Crystal, Symmetry, Theory, Density [g/cm³], Mean distance to the nearest neighbour [Å], Lattice constant a [Å], Lattice constant c [Å], Mean distance from Zr to its 3 nearest neighbours [Å]
ZrWC, P3m1, DFT-PBEsol, 11.24, 2.180, 3.116, 5.041, 2.267